single Y atom on free-standing monolayer 1H-MoSe₂ with a single Mo vacancy, at its deepest site / r2SCAN+rVV10 (remark: the spin state depends on the k-mesh) / Hirshfeld moment of Y 0.20 μB / net spin moment 3 μB
one Y atom on free-standing monolayer 1H-MoS2 with a 21.8° tilt boundary of pentagons and heptagons, with S-S bonds, at the transition state for passing through / r2SCAN+rVV10 (remark: the spin state depends on the k-mesh) / Hirshfeld moment of Y 0.03 μB / net spin moment 3 μB